First-principles data

vdW-DF2 predicts that the (001) surface of MnPd₁₀ (C2/m) (slab thickness = 11.8 Å) has a net moment of 0.51 μB/atom.